First-principles data

compound & space group & system & functional & result \\
\hline
monoclinic WSnS2Se2 & Cm, monoclinic & 2D sheet, 3 monolayers & rVV10 & density of states within about 0.2 eV of the Fermi level 0.324 states/eV per atom \\
monoclinic PtPd8As2 & C2/m, monoclinic & (110) surface, 11.5 Å thick film & PBEsol & density of states within about 0.2 eV of the Fermi level 0.663 states/eV per atom \\
rhombohedral Mg2Rh3Ge2 & R-3m, rhombohedral & (10-11) surface, 10.9 Å thick film & OFR2 & density of states within about 0.2 eV of the Fermi level 0.524 states/eV per atom \\
CePtSi & I41md & (100) surface, 10.2 Å film & GAM & density of states within about 0.2 eV of the Fermi level 4.458 states/eV per atom \\
ZrAu3 & Pmmn & (100) surface, 12.0 Å film & PBEsol & density of states within about 0.2 eV of the Fermi level 0.594 states/eV per atom \\
Li3NdBi2 & P-3m1 & (11-20) surface, 4.7 Å film & PBEsol & density of states within about 0.2 eV of the Fermi level 1.047 states/eV per atom; spin polarisation near the Fermi level 82.93 % \\
ZrTa2 & P63/mmc & (10-10) surface, 14.4 Å film & HISS & density of states within about 0.2 eV of the Fermi level 1.205 states/eV per atom \\
Nb2Ir2In & P4/mbm & (101) surface, 9.6 Å film & HSE06 & density of states within about 0.2 eV of the Fermi level 0.479 states/eV per atom \\